We ran r2SCAN ΔSCF on r2SCAN+rVV10 geometries on a surface Ta atom (bonded to 5 N, and to F of the adsorbate; 0.5 Å below the adsorbate-free surface's top heavy atom; one of 2 alike) beside reacted F2 (split into 2 × F (on Ta)) on TaN(100) (cubic, clean, distorted) (coverage 0.65 per nm²) (remark: its lab check passed, but had no case like this; the thin slab distorts; the surface is metastable, as it has a lower form; the slab is probably too thin, so it may be 0.4 eV off; other products may be lower) and found that its Ta 4f7/2 core-level shift with respect to the substrate line is 0.31 eV, its initial-state term of ΔEB(Ta 4f7/2) relative to the substrate line is 0.11 eV and its screening component of the substrate-referenced tantalum 4f7/2 binding-energy shift is 0.20 eV.